First-principles data

## monoclinic Al$_6$N$_5$P (Cm)
rev-vdW-DF2 results
CBM effective mass: 0.31 m_0

## trigonal lead mercury sulfide (PbHgS$_2$) (P3m1)
LDA results
CBM effective mass: 0.19 m_0

## α-PbO (P4/nmm)
PBE+D3(BJ) results
CBM effective mass: 0.31 m_0

## monoclinic indium gallium aluminum arsenide (InGaAlAs$_3$) (Cm), ordered, space group Cm, 57% unlike pairs
LDA results
CBM effective mass: 0.04 m_0

## tetragonal tin fluoride (SnF$_4$) (I4/mmm), +1.6% (001) biaxial strain
LDA results
CBM effective mass: 0.55 m_0

## monoclinic yttrium scandium nitride (YSc$_2$N$_3$) (P2$_1$/m)
r²SCAN results
remark: doubtful
CBM effective mass: 0.23 m_0

## trigonal lutetium yttrium scandium oxide (Lu$_2$YSc$_3$O$_9$) (P3m1), +3% (0001) biaxial strain
MS2 results
CBM effective mass: 1.53 m_0

## monoclinic CdAlS$_2$Cl (P2/m), external pressure of 4.5 GPa
r²SCAN results
CBM effective mass: 0.32 m_0

## monoclinic ZrO$_2$ (P2$_1$/c), +0.8% (010) biaxial strain
GGA-PBEsol results
remark: doubtful
CBM effective mass: 1.70 m_0

## orthorhombic HfPbSi$_2$O$_8$ (Pmmm)
GGA-PBE results
CBM effective mass: 0.24 m_0

## tetragonal thallium sodium iodide (TlNaI$_2$) (P4/mmm)
WC results
CBM effective mass: 0.44 m_0

## Pb2SnTiO6 (R3m)
GGA-PBE results
CBM effective mass: 0.43 m_0

## trigonal W$_4$SeTe$_7$ (P3m1)
LDA results
remark: doubtful
CBM effective mass: 0.45 m_0

## orthorhombic scandium aluminum nitride (Sc$_3$Al$_2$N$_5$) (Immm)
LDA results
remark: doubtful
CBM effective mass: 0.33 m_0

## InAlZnO4 (R3m), +1% biaxial strain in the (0001) plane
LDA results
CBM effective mass: 0.24 m_0

## cubic lithium zinc phosphide (LiZnP) (F$\bar{4}$3m)
GGA-PBE results
CBM effective mass: 0.32 m_0

## trigonal magnesium cadmium zinc sulfide (MgCd$_2$ZnS$_4$) (P3m1), uniaxial strain ∥ [1$\bar{1}$00]: +1%
mBJ results
CBM effective mass: 0.30 m_0

## 4H-SiC, +2% (11$\bar{2}$0) biaxial strain
GGA-PBEsol results
CBM effective mass: 0.35 m_0
experiment: unstrained SiC (4H, P63mc): electron mass = 0.36 m_e (300 K)

## orthorhombic lithium carbide (LiC) (Immm), +3% (010) biaxial strain
GGA-PBE results
CBM effective mass: 0.66 m_0

## Li8GeO6 (R-3), +1.6% biaxial strain in the (0001) plane
GGA-PBEsol results
CBM effective mass: 0.64 m_0

## monoclinic indium gallium aluminum phosphide (InGaAlP$_3$) (Cm)
PBEsol+D3(BJ) results
remark: doubtful
CBM effective mass: 0.34 m_0

## orthorhombic Al$_3$PAs$_2$ (Imm2)
PW91 results
remark: doubtful
CBM effective mass: 0.31 m_0

## monoclinic Ga$_2$AlBN$_4$ (Cm)
rVV10 results
CBM effective mass: 0.30 m_0

## tetragonal copper aluminum gallium sulfide (Cu$_2$AlGaS$_4$) (I$\bar{4}$), biaxially strained by -3% in the (001) plane, cell otherwise fixed
LDA results
CBM effective mass: 0.18 m_0

## rhombohedral magnesium bismuth hafnium oxide (MgBi$_2$HfO$_6$) (R3), with the lattice vectors of MgBi$_2$TiO$_6$
AM05 results
remark: doubtful
CBM effective mass: 0.59 m_0

## α-Si$_3$N$_4$, uniaxial strain ∥ [11$\bar{2}$0]: +2.4%
GGA-PBE results
remark: doubtful
CBM effective mass: 0.73 m_0
experiment: Si3N4 (amorphous): electron mass = 0.5 m_e (film, approximate value)

## GeSi3O8 (C2/m), -1% uniaxial strain along [001]
GGA-PBEsol results
CBM effective mass: 0.43 m_0

## rhombohedral rhodium oxide (Rh$_2$O$_3$) (R$\bar{3}$c), biaxially strained by +3% in the (0001) plane, cell otherwise fixed
GGA-PBEsol results
CBM effective mass: 2.08 m_0

## InAlN2 (Pna21)
LDA results
CBM effective mass: 0.21 m_0

## cubic scandium aluminum nitride (Sc$_3$AlN$_4$) (P$\bar{4}$3m), uniaxial strain ∥ [110]: -1.5%
GGA-PBEsol results
CBM effective mass: 0.50 m_0

## orthorhombic Mg$_2$ZnHgSTe$_3$ (Pmm2), biaxially strained by +1% in the (001) plane, cell otherwise fixed
GGA-PBEsol results
CBM effective mass: 0.10 m_0

## cubic CsPbBr3 (Pm-3m), +1.6% uniaxial strain along [111]
GGA-PBEsol results
remark: doubtful: the result may have an error that comes from the set-up or the analysis
CBM effective mass: 0.19 m_0